- wurtzite ZnO: r2SCAN+D4 longitudinal speed of sound 6.00 km/s, transverse speed of sound 2.67 km/s, Debye temperature 394 K [experiment: longitudinal speed of sound = 6400 m/s, or 6.4 km/s (hexagonal, point group 6mm, single crystal, extensional mode), transverse speed of sound = 2835 m/s (ceramic, microwave sintered, extrapolated to zero porosity, ultrasonic velocity), Debye temperature = 416 K (wurtzite, calorimetric, low-temperature limit)]
- antifluorite Li2Te (Fm-3m): r2SCAN+rVV10, corrected for spin-orbit coupling calculated least direct gap 3.56 eV